Computed values

YbPb(110) [P4/mmm], t_film = 12.5 Å / DFT (LDA) (remark: doubtful) / N(E) within ~0.2 eV of EF 0.558 states/eV per atom
Ca3InGa, film, in (001) orientation,, approximately 8 Å in thickness, {110}-oriented in the parent tetragonal frame, lithium in place of the outermost calcium / DFT (r2SCAN) / N(E) within ~0.2 eV of EF 0.453 states/eV per atom
Pt4Pd4Bi(100) [I4/mmm], t_film = 12.7 Å / DFT-PBEsol / N(E) within ~0.2 eV of EF 1.193 states/eV per atom
BaGa2Al4(100) [Cmmm], t_film = 9.0 Å / vdW-DF2 (remark: doubtful) / N(E) within ~0.2 eV of EF 0.400 states/eV per atom
RhCo(101) [P4/mmm], t_film = 10.5 Å / BEEF-vdW / N(E) within ~0.2 eV of EF 1.426 states/eV per atom / spin polarisation near the Fermi level -41.22 % / largest atomic spin magnetic moment 1.997 μB
Hf3Ti3GeSi2(10-10) [P-62m], t_film = 12.1 Å / hybrid DFT (HSE06) / N(E) within ~0.2 eV of EF 0.540 states/eV per atom
TaNb2Mo3 [Cmm2] / DFT (r2SCAN) / N(E) within ~0.2 eV of EF 0.672 states/eV per atom
IrCoAl2, film, in (110) orientation,, with a thickness of about 10 Å / DFT (LDA) / N(E) within ~0.2 eV of EF 0.473 states/eV per atom / largest atomic spin magnetic moment 0.001 μB
RhPtNi2(100) [I-4m2], t_film = 3.6 Å / TASK / N(E) within ~0.2 eV of EF 0.967 states/eV per atom / largest atomic spin magnetic moment 1.205 μB
TaRuCo [P6_3/mmc] / DFT-PBEsol / N(E) within ~0.2 eV of EF 0.657 states/eV per atom / G_VRH 113.9 GPa / Young's modulus E in the Hill approximation 301.3 GPa / elastic stiffness c11 488.1 GPa / elastic stiffness c12 206.4 GPa / elastic stiffness c13 165.4 GPa
TaV3Ga2C2(11-20) [P3m1], t_film = 5.9 Å / r2SCAN+D3(BJ)-ATM / N(E) within ~0.2 eV of EF 0.648 states/eV per atom
Rb2RuCl5Br [I4mm] / DFT (r2SCAN) (remark: doubtful: the run may have ended in a false, metastable or unconverged electronic or spin state) / N(E) within ~0.2 eV of EF 0.495 states/eV per atom / spin polarisation near the Fermi level -100 %
CaNi2In2 [C2/m], (010) surface, 9.9 Å film / DFT-PBEsol (remark: doubtful) / N(E) within ~0.2 eV of EF 0.718 states/eV per atom
Li2HgHF6 [C2/m] / DFT (r2SCAN) / N(E) within ~0.2 eV of EF 0.309 states/eV per atom
NbV2Ga2 [C2/m], (001) surface, 14.5 Å film / r2SCAN-L (remark: doubtful: the cells may be in different spin or electronic states, so their differences needn't come from the stated change) / N(E) within ~0.2 eV of EF 0.872 states/eV per atom
HfPtSi [P21/m], (010) surface, 3.9 Å film / rev-vdW-DF2 / N(E) within ~0.2 eV of EF 0.473 states/eV per atom
MoRhP(010) [Pnma], t_film = 3.9 Å / HISS / N(E) within ~0.2 eV of EF 0.684 states/eV per atom
TiCuGeSi [P4/nmm], (100) surface, 3.6 Å film / DFT-PBEsol / N(E) within ~0.2 eV of EF 0.472 states/eV per atom
In5N3As2 [R-3m] / r2SCAN+D4 / N(E) within ~0.2 eV of EF 0.241 states/eV per atom
ScSe5 [Cmcm], nanosheet, 1 layer thick / HSE06+D3(BJ) (remark: doubtful) / N(E) within ~0.2 eV of EF 0.243 states/eV per atom
Sc3Zr2Co2 [C2/m] / DFT-PBEsol / N(E) within ~0.2 eV of EF 1.095 states/eV per atom
Hf4MnRh3(110) [P4/mmm], t_film = 9.1 Å / DFT-PBEsol / N(E) within ~0.2 eV of EF 0.694 states/eV per atom
RuCo2Al, film, in (110) orientation,, about 8 Å thick, with gallium in place of the outermost aluminum / hybrid DFT (HSE06) / N(E) within ~0.2 eV of EF 0.329 states/eV per atom / spin polarisation near the Fermi level -17.57 % / largest atomic spin magnetic moment 2.014 μB
MnPt2Al(110) [P4/mmm], t_film = 12.1 Å / DFT (r2SCAN) (remark: not the ground state) / N(E) within ~0.2 eV of EF 0.358 states/eV per atom / spin polarisation near the Fermi level -7.96 % / largest atomic spin magnetic moment 4.482 μB